We ran optB88-vdW//rev-vdW-DF2 on the reaction Ir(cod)(Cp)* → Ir(cyclo[CCH2CH2CHCHCH2CH2CH])(Cp)* + H* on Ir(111) (cod: 1,5-cyclooctadiene) (remark: the same calculation in rev-vdW-DF2 missed its lab check) and found that its intrinsic activation energy of the surface step, from the adsorbed reactant is 0.62 eV and its saddle-point energy with respect to the gaseous reactant is -0.67 eV. We ran RPBE//rev-vdW-DF2 on the surface reaction CH₂C(C)O_ads → CHC(C)O_ads + H_ads on single-crystal Rh(211) and found that its intrinsic activation energy of the surface step, from the adsorbed reactant is 0.66 eV. When the reaction Mo((CH3)3CN)2(N(CH3)2)2* → Mo((CH3)3CN)2(N(CH3)2)* + N(CH3)2* on Mo(110) precovered with 4.6 H per nm² (1.75 nm² surface supercell) is calculated with RPBE//rev-vdW-DF2, the intrinsic activation energy of the surface step, from the adsorbed reactant is 0.63 eV, the saddle-point energy with respect to the gaseous reactant is 0.30 eV and the transition-state destabilization relative to the clean surface, both energies referenced to the gas (positive = less stable) is 0.09 eV. We ran RPBE//rev-vdW-DF2 on SiF₃N(CH₃)₂(ads) → SiF₂N(CH₃)₂(ads) + F(ads) on CoSi(100) with mixed Co/Si termination (remark: the reactant is unbound in this method, so this means little) and found that its intrinsic activation energy of the surface step, from the adsorbed reactant is 0.89 eV.